Computed values

Within r²SCAN+D3(BJ), Bi substituting for Te in CuAlSTe (space group Cc) (1 in 8) is found to have a net spin moment of the cell of 1 μB and a largest spin moment on one atom of 0.199 μB.
A Mg-for-Cu substitution in orthorhombic CuGeO3 (doped with 12.5% magnesium) was studied in PBEsol+U+D3 (remark: not the ground state; doubtful), where its net spin moment of the cell equals 3 μB and its largest spin moment on one atom equals 0.693 μB.
Within r²SCAN, a neutral interstitial Cu atom in Y3RuO6 (yttrium ruthenium oxide) (space group R-3, #148) (40 atoms per supercell) is found to have a net spin moment of the cell of 3 μB and a largest spin moment on one atom of 1.404 μB.
Within r²SCAN+D3(BJ)-ATM, a Se-for-Br substitution in Fr4ClBr3 (space group Pm-3m, #221) (sublattice concentration 1/12) is found to have a net spin moment of the cell of 1 μB and a largest spin moment on one atom of 0.857 μB.
Within r²SCAN, a Sc-for-Y substitution in perovskite TiYO3 (space group Pnma, #62) (sublattice concentration 1/8) is found to have a net spin moment of the cell of 8 μB and a largest spin moment on one atom of 0.715 μB.
A C-for-N substitution (site 4 of 4) in SnMg2SiN4 (space group P2_1, #4) (sublattice concentration 1/16) was studied in r²SCAN, where its net spin moment of the cell equals 1 μB and its largest spin moment on one atom equals 0.452 μB.
Mo substituting for Ti (site 2 of 2) in La4Ti3O12 (space group R-3) (1 in 6) was studied in r²SCAN+rVV10, where its net spin moment of the cell equals 2 μB.
Within PBEsol+SOC, a Zn-for-Tl substitution (site 1 of 2) in RbScTl2Cl6 (rubidium scandium thallium chloride) (space group R3, #146) (doped with 25% zinc) is found to have a net spin moment of the cell of 1 μB, a largest spin moment on one atom of 0.304 μB and a largest orbital moment on one atom, in size of 0.000 μB.
A neutral missing Na atom (site 2 of 4) in Na4TiO4 (sodium titanium oxide) (space group P-1, #2) (36 atoms per supercell) was studied in r²SCAN+rVV10, where its net spin moment of the cell equals 1 μB and its largest spin moment on one atom equals 0.316 μB.
Within r²SCAN, a Bi-for-Ge substitution in BeNa2GeSe4 (space group I-4, #82) (sublattice concentration 1/4) is found to have a net spin moment of the cell of 1 μB and a largest spin moment on one atom of 0.123 μB.
Within HSE06, an I-for-Cl substitution (site 2 of 3) in K2MnHgCl6 (potassium manganese mercury chloride) (space group P-1, #2) (sublattice concentration 1/18) (remark: not the ground state) is found to have a net spin moment of the cell of 15 μB and a largest spin moment on one atom of 4.567 μB.
Within GAM, a neutral missing Al atom (5-fold site) in Al2O3 (aluminum oxide) (space group P6_3/mmc, #194) (40 atoms per supercell) is found to have a net spin moment of the cell of 3 μB and a largest spin moment on one atom of 0.434 μB.